1. BaPd2SbP (I4/mmm): DFT-r2SCAN imaginary part of the interband dielectric function at 0.5 eV 39, imaginary part of the interband dielectric function at 0.75 eV 26, imaginary part of the interband dielectric function at 1 eV 18, imaginary part of the interband dielectric function at 1.25 eV 15, imaginary part of the interband dielectric function at 1.5 eV 11, imaginary part of the interband dielectric function at 2 eV 9.8
2. ordered Ba0.25Sr0.75Pt2 (R3m): DFT-r2SCAN imaginary part of the interband dielectric function at 0.5 eV 44, imaginary part of the interband dielectric function at 0.75 eV 25, imaginary part of the interband dielectric function at 1 eV 20, imaginary part of the interband dielectric function at 1.25 eV 20, imaginary part of the interband dielectric function at 1.5 eV 27, imaginary part of the interband dielectric function at 2 eV 23
3. LaMg8 (I4/mmm): DFT-r2SCAN imaginary part of the interband dielectric function at 3 eV 8.6, imaginary part of the interband dielectric function at 5 eV 1.3
4. YTa3C4 (Cmmm): DFT-r2SCAN imaginary part of the interband dielectric function at 3 eV 12, imaginary part of the interband dielectric function at 5 eV 11